Computed values

We ran r2SCAN meta-GGA on Ta₇W₉Mo₂ (space group P3̄m1) and found that its calculated bandgap energy is 0.0 eV.
We ran HSE06 hybrid DFT on Fr2Sr2BiAs (space group P4mm) and found that its calculated bandgap energy is 1.2 eV.